Computed values

Task: estimate the DFT (PBEsol) result for ordered Mg0.5Hg0.5Te [P4/mmm].
Answer: D(E) averaged from about 0.4 eV below to about 0.4 eV above E_F 0.335 states/eV per atom

Q: What does DFT (PBEsol) give for NbMnC [Pnc2]?
A: The formation energy per atom is -0.22 eV atom⁻¹.

Task: estimate the MACE-MPA-0 (machine-learned potential) result for VMn2Hf [Fm-3m].
Answer: compression modulus 183 GPa

Q: What does DFT (PBEsol) give for Cd2AsCl [R3m] ((0001) in-plane biaxial strain of +1.2%)?
A: The strain energy E_s is 2.063 meV atom⁻¹ and the average of the two in-plane principal stresses (tension taken as positive) is 1.038 GPa.

Task: estimate the DFT (PBEsol) result for ordered Sc0.25Al0.75N [P-43m].
Answer: cell volume per atom 11.4 Å³ per atom

Task: estimate the r2SCAN meta-GGA result for Cs4MnNi3F12 [R-3m] (remark: doubtful).
Answer: direction-averaged hole mass m_h (harmonic mean) 4.441 m_e

Q: What does SevenNet-l3i5 (machine-learned potential) give for PbFe2TiO6 [R3]?
A: The compression modulus is 133 GPa.

Task: estimate the rSCAN result for Fe6PtNi [P4/mmm].
Answer: magnetic moment 2.34 μB per atom

Q: What does PET-OMat-S (machine-learned potential) give for GaAlNAs [P3m1] (in the unit cell of GaAlNP)?
A: The lowest optical phonon frequency at Γ (imaginary shown as negative) is 91.60 cm^-1.

Q: What does PBE0 give for Cs2PbSnBr6 [P4/mmm] (uniaxial strain ε = +3.6% along [100])?
A: The calculated electronic band gap is 2.41 eV.

Task: estimate the MACE-MPA-0 (machine-learned potential) result for Li3Ga3NbO8 [R-3m].
Answer: G_VRH 45.44 GPa, E_VRH 118.3 GPa, elastic tensor component C11 241.6 GPa, elastic tensor component C12 90.13 GPa, elastic tensor component C13 32.52 GPa and elastic tensor component C33 147.2 GPa

Q: What does DFT (PBE) give for Ti2NbMoO8 [Pm]?
A: The cell volume per atom is 11.2 Å³ per atom.